Compound, Space group, System, Method, Remark, Result
zinc-blende GaP, F-43m, "Mg on Ga's site next to interstitial H, charge -1, spin 1/2, about Cs symmetry, nucleus: Ga with 4 P at 2.34 to 2.37 Å and 1 H at 2.61 Å, 3.88 Å from the atom with the most spin, mean of 2 alike", DD-PBE0 on HSE06 geometries, this charge is never the stable one, net spin on the atom (in its Voronoi cell) 0.011 electrons
monoclinic HfO2, P21/c, "La on Hf's site next to La on Hf's site, charge -1, spin 1/2, about C1 symmetry, nucleus: Hf with 7 O at 2.05 to 2.24 Å, 2.15 Å from the atom with the most spin", PBEsol on HSE06 geometries, this charge is never the stable one, net spin on the atom (in its Voronoi cell) -0.011 electrons
monoclinic ZrO2, -, "nearest-neighbor Cl_O–Si_Zr pair, charge 0, spin 1/2, on the O site with 3 Zr at a mean 2.09 Å, about C1 symmetry, nucleus: Zr with 7 O at 2.07 to 2.27 Å, 3.18 Å from the atom with the most spin", PBEsol on HSE06 geometries, this charge is never the stable one, net spin on the atom (in its Voronoi cell) 0.157 electrons
hexagonal La2O3, P-3m1, "Y on La's site next to Y on La's site, charge -1, spin 1/2, about C1 symmetry, nucleus: La with 7 O at 2.35 to 2.89 Å, with the most spin", DD-PBE0 on HSE06 geometries, the defect's images may have set the spin's place, net spin on the atom (in its Voronoi cell) 0.102 electrons
HfZrO4, "Pc, no. 7", "nearest-neighbor La_Zr–W_Hf pair, polar orthorhombic phase, Hf and Zr in alternate (001) planes, charge -2, spin 3/2, about C1 symmetry, nucleus: Zr with 7 O at 2.05 to 2.22 Å, 3.48 Å from the atom with the most spin", DD-PBE0 on HSE06 geometries, -, net spin on the atom (in its Voronoi cell) 0.011 electrons
zincblende GaAs, "F-43m, no. 216", "nearest-neighbor Si_As–Zn_Ga pair, charge -1, spin 1/2, about C3v symmetry, nucleus: Ga with 4 As at 2.45 to 2.46 Å, 6.14 Å from the atom with the most spin, mean of 3 alike", DD-PBE0 on HSE06 geometries, -, net spin on the atom (in its Voronoi cell) 0.007 electrons
α-quartz SiO2, P3221, "Al on Si's site next to interstitial Na, charge +1, spin 1/2, about C1 symmetry, nucleus: Si with 4 O at 1.60 to 1.62 Å, 3.57 Å from the atom with the most spin", r2SCAN on HSE06 geometries, "HSE06, which gave the structure, may spread the hole too far", net spin on the atom (in its Voronoi cell) -0.002 electrons
diamond cubic Si, Fd-3m, "Au on Si's site next to Se on Si's site, charge 0, spin 1/2, about Cs symmetry, nucleus: Au with 3 Si at 2.35 to 2.37 Å and 1 Se at 2.76 Å, part of the defect and with the most spin", PBEsol on HSE06 geometries, not a gapped ground state in this method; sensitive to the k-mesh, net spin on the atom (in its Voronoi cell) 0.146 electrons
alpha-Al2O3, R-3c, "Ag on Al's site, charge 0, spin 1, about C3 symmetry, nucleus: Al with 6 O at 1.82 to 1.99 Å, 3.25 Å from the atom with the most spin, mean of 3 alike", HSE06, -, net spin on the atom (in its Voronoi cell) 0.000 electrons; net s spin on the atom (in its PAW sphere) -0.001 electrons; net p spin on the atom (in its PAW sphere) -0.001 electrons; net d spin on the atom (in its PAW sphere) 0.001 electrons
wurtzite GaN, "P63mc, no. 186", "nearest-neighbor F_N–Mn_Ga pair, charge +2, spin 2, about Cs symmetry, nucleus: Mn with 3 N at 1.90 to 1.92 Å and 1 F at 2.29 Å, part of the defect and with the most spin", HSE06, -, net spin on the atom (in its Voronoi cell) 3.883 electrons; net s spin on the atom (in its PAW sphere) 0.048 electrons; net p spin on the atom (in its PAW sphere) 0.039 electrons; net d spin on the atom (in its PAW sphere) 3.692 electrons
ZrSiO4, I41/amd, "F on O's site, charge 0, spin 1/2, about Cs symmetry, nucleus: O with 1 Si at 1.63 Å and 2 Zr at 2.20 to 2.26 Å, 2.26 Å from the atom with the most spin", r2SCAN on HSE06 geometries, this charge is never the stable one, net spin on the atom (in its Voronoi cell) 0.024 electrons
β-Si3N4, -, "nearest-neighbor Al_Si–Hf_Si pair, charge 0, spin 1/2, about Cs symmetry, nucleus: Si with 4 N at 1.71 to 1.72 Å, 1.72 Å from the atom with the most spin", HSE06, -, net spin on the atom (in its Voronoi cell) 0.005 electrons; net s spin on the atom (in its PAW sphere) -0.003 electrons; net p spin on the atom (in its PAW sphere) -0.006 electrons; net d spin on the atom (in its PAW sphere) 0.008 electrons